SevenNet-0 (machine-learned potential) gives tetragonal TaRuAl2 intermetallic (#119) an elastic constant C11 of 196.2 GPa, an elastic constant C12 of 198.8 GPa, an elastic constant C13 of 167.4 GPa, an elastic constant C33 of 210.9 GPa and an elastic constant C44 of 30.61 GPa. GGA-PBEsol predicts that rhombohedral tungsten molybdenum silicide WMoSi (#160) (remark: doubtful: the cell is unstable against strain in DFT) has an elastic constant C11 of 225.5 GPa, an elastic constant C12 of 282.3 GPa, an elastic constant C13 of 215.1 GPa, an elastic constant C33 of 346.7 GPa and an elastic constant C44 of 9.53 GPa. PET-OMat-S (machine-learned potential) gives rhombohedral magnesium sulfide Mg3S2 (#155) (remark: doubtful: the cell is unstable against strain in DFT) an elastic constant C11 of 56.53 GPa, an elastic constant C12 of 46.46 GPa, an elastic constant C13 of 26.12 GPa, an elastic constant C33 of 107.5 GPa and an elastic constant C44 of -46.26 GPa. GGA-PBEsol gives tetragonal tin molybdenum selenide SnMoSe4 (#82) an elastic constant C11 of 21.32 GPa, an elastic constant C12 of 10.19 GPa, an elastic constant C13 of 12.92 GPa, an elastic constant C33 of 29.24 GPa and an elastic constant C44 of -3.05 GPa. MACE-MPA-0 (machine-learned potential) predicts that tetragonal RuAgCu2 intermetallic (#123) (remark: doubtful: the cell is unstable against strain in DFT) has an elastic constant C11 of 265.9 GPa, an elastic constant C12 of 27.31 GPa, an elastic constant C13 of 136.2 GPa, an elastic constant C33 of 238.1 GPa and an elastic constant C44 of 81.22 GPa. GGA-PBEsol gives rhombohedral cadmium lead oxide CdPbO3 (#167) (remark: doubtful: the cell is unstable against strain in DFT) an elastic constant C11 of 154.7 GPa, an elastic constant C12 of 169.0 GPa, an elastic constant C13 of 67.16 GPa, an elastic constant C33 of 89.95 GPa and an elastic constant C44 of 14.58 GPa. GGA-PBEsol gives trigonal titanium molybdenum carbide TiMoC (#156) (remark: doubtful: the cell is unstable against strain in DFT) an elastic constant C11 of 423.5 GPa, an elastic constant C12 of 160.8 GPa, an elastic constant C13 of 123.1 GPa, an elastic constant C33 of 415.8 GPa and an elastic constant C44 of 4.41 GPa. GGA-PBEsol predicts that tetragonal TiPd2 intermetallic (#139) (remark: doubtful: the cell is unstable against strain in DFT) has an elastic constant C11 of 183.9 GPa, an elastic constant C12 of 223.9 GPa, an elastic constant C13 of 150.0 GPa, an elastic constant C33 of 257.1 GPa and an elastic constant C44 of 78.42 GPa.